When Cs$_{2}$NaMnF$_{6}$ (I4/mmm) is calculated with r²SCAN+U, the highest phonon frequency is 574 cm-1, the highest longitudinal phonon frequency at gamma is 574 cm-1, the mean phonon frequency is 210 cm-1, the Debye temperature of the mean phonon frequency is 403 K, the widest phonon gap is 117 cm-1 and the zero point energy is 39.0 meV/atom. When Y$_{6}$RuO$_{12}$ (R$\bar{3}$) is calculated with r2SCAN (remark: may be too low, without LO-TO splitting), the highest phonon frequency is 677 cm-1. We ran r2SCAN on Sr$_{3}$Ir$_{4}$Ga$_{4}$ (I$\bar{4}$3m) and found that its highest phonon frequency is 268 cm-1, its mean phonon frequency is 133 cm-1, its Debye temperature of the mean phonon frequency is 255 K, its widest phonon gap is 64 cm-1, its zero point energy is 24.7 meV/atom and its isochoric specific heat at 298 K is 0.201 J/(g K). When HfZrSi2O8 (I-4m2) is calculated with r2SCAN, the highest phonon frequency is 1113 cm-1, the highest longitudinal phonon frequency at gamma is 1105 cm-1, the mean phonon frequency is 476 cm-1, the Debye temperature of the mean phonon frequency is 912 K, the widest phonon gap is 194 cm-1 and the zero point energy is 88.5 meV/atom. When SrVMoO$_{6}$ (P1) is calculated with r²SCAN+U, the highest phonon frequency is 839 cm-1, the highest longitudinal phonon frequency at gamma is 839 cm-1, the mean phonon frequency is 368 cm-1, the Debye temperature of the mean phonon frequency is 705 K, the widest phonon gap is 19 cm-1 and the zero point energy is 68.4 meV/atom. When AgNiIrF$_{6}$ (P$\bar{3}$1c) is calculated with r²SCAN+U, the highest phonon frequency is 529 cm-1, the mean phonon frequency is 268 cm-1, the Debye temperature of the mean phonon frequency is 515 K, the widest phonon gap is 58 cm-1, the zero point energy is 49.9 meV/atom and the isochoric specific heat at 298 K is 0.401 J/(g K). We ran r2SCAN on rock-salt YP and found that its highest phonon frequency is 335 cm-1, its mean phonon frequency is 205 cm-1, its Debye temperature of the mean phonon frequency is 393 K, its widest phonon gap is 13 cm-1, its zero point energy is 38.1 meV/atom and its isochoric specific heat at 298 K is 0.381 J/(g K). We ran r²SCAN+rVV10 on Ba2MnInSe5 (Cmc21) and found that its highest phonon frequency is 261 cm-1. We ran r²SCAN+U on Ag4FeF8 (C2/m) (remark: has imaginary modes; may be too low, without LO-TO splitting) and found that its highest phonon frequency is 486 cm-1. We ran r2SCAN on TiSn9O20 (C2/m) and found that its highest phonon frequency is 774 cm-1, its mean phonon frequency is 385 cm-1, its Debye temperature of the mean phonon frequency is 738 K, its widest phonon gap is 22 cm-1, its zero point energy is 71.5 meV/atom and its isochoric specific heat at 298 K is 0.385 J/(g K). We ran r2SCAN on Cu$_{2}$O (Imma) (remark: has imaginary modes; may be too low, without LO-TO splitting) and found that its highest phonon frequency is 673 cm-1. When Zn$_{2}$AlO$_{2}$N (Cmc2$_{1}$) is calculated with r2SCAN, the highest phonon frequency is 852 cm-1, the highest longitudinal phonon frequency at gamma is 852 cm-1, the mean phonon frequency is 391 cm-1, the Debye temperature of the mean phonon frequency is 750 K, the widest phonon gap is 41 cm-1 and the zero point energy is 72.7 meV/atom.